Crystal, Symmetry, Theory, Cell volume per atom [Å³/atom]
Sr₃Al(BO₃)₃, R3̄, r2SCAN, 11.4
La12Ni8O27, Cm, r2SCAN+U, 13.1
CsSnIO₆, P312, r2SCANh, 18.3
Mo2O3, Pbca, r2SCAN+U, 11.8
Mg₃Be₆Ga₈Al₂N₁₆, P3̄m1, r2SCAN, 9.8
KNbTeO₆, P4₁, r2SCAN, 15.1
GaAlN₂, Pna2₁, r2SCAN, 10.9
IrSi2, Pbca, r2SCAN, 15.0
CuGaSiSe₄, I4̄, HSE06, 23.6
Cu₆GaGe, Pmm2, r2SCAN, 12.2
Ta₄BeB₇, P6₃/mmc, r2SCAN, 9.3
K₄₀BiCu₇O₁₆Se₈, Fmm2, HSEsol, 26.6